First-principles data

| compound | symmetry | case | method | remark | result |
|---|---|---|---|---|---|
| UCuGe | P-6m2 | - | optPBE-vdW | doubtful: it includes the strain energy of another functional's geometry | formation energy -0.09 eV per atom |
| Co4NiCu | R3 | - | HISS | - | density of states within about 0.4 eV of the Fermi level 0.313 states/eV per atom; spin polarisation near the Fermi level -29.28 %; largest spin moment on one atom 1.993 μB |
| tetragonal PbTiO3 | - | lithium substitutional on titanium, substituted fraction x = 1/6 | PET-OMAD-S+D3(BJ) (machine-learned potential) | doubtful: it relaxed to a cell whose proportions differ from the given one's by over 8% | substitution energy 7.62 eV |
| MoTlOI4 | C2 | - | HISS | not the ground state | magnetic moment 0.14 μB per atom |
| CoPtNiSi3 | R3m | - | r2SCAN+rVV10 | - | density of states within about 0.4 eV of the Fermi level 0.453 states/eV per atom |
| Pd3CuAgSb | Pm | - | PET-OMAD-S (machine-learned potential) | - | volume 15.4 Å³ per atom |
| La4PtSeS2 | P2/m | tellurium substitutional on selenium, substituted fraction x = 1/4 | r²SCAN | - | density of states within about 0.4 eV of the Fermi level 0.651 states/eV per atom |
| In8Te3Se3S2 | Pm | neutral antisite sulfur on the selenium sublattice (site 3 of 3), pure-element reservoirs, 32-atom supercell | LDA | doubtful: it includes the strain energy of another functional's geometry | formation energy -0.22 eV |
| PuNiC2 | Amm2 | - | rVV10 | - | volume 12.9 Å³ per atom |
| Co2Cu5 (100) | Immm | 4.9 Å slab | LDA | - | magnetic moment 0.46 μB per atom |
| Ni3C | P6_322 | palladium substitutional on nickel, substituted fraction x = 1/18 | GGA-PBEsol | - | density of states within about 0.4 eV of the Fermi level 0.673 states/eV per atom |
| Fe2Si8As3P5 | P1 | - | HSE12 | doubtful: it includes the strain energy of another functional's geometry | energy of mixing from FeSi4P4 and FeSi4As4 in the P1 structure 9.935 meV/atom |
| Co4IrPtCu4Al6 | Fmm2 | - | GGA-PBEsol | - | density of states within about 0.4 eV of the Fermi level 0.542 states/eV per atom; energy of mixing from Co2PtCu2Al3 and Co2IrCu2Al3 in the Pmm2 structure 2.569 meV/atom |
| Ga2AlAsSb2 | Pm | - | r2SCAN+rVV10+SOC | - | computed gap between filled and empty levels 0.160 eV |
| Zn2ZrGe2 | Cmcm | (110) surface, 11.2 Å film | HSE | - | computed band gap 0.00 eV |
| Sr4Zn (101) | I4/m | 3.7 Å slab | WC | - | electron affinity 1.00 eV |